[DFT-PBEsol] NiPdF6 (R-3, No. 148): net moment = 0.25 μB/atom; vs experiment: saturation moment per atom 0.177 μB (LiSbF6 type, 4.2 K, magnetization vs 1/H)
[DFT-r2SCAN] Pb2FeKO6 (R3, No. 146) (remark: not the ground state): net moment = 0.30 μB/atom